Computed values

Compound	Symmetry	Case	Functional	Specific surface energy [J m⁻²]
cubic KBaBiWO<sub>6</sub>	F-43m	(100) slab	DFT (r2SCAN)	0.64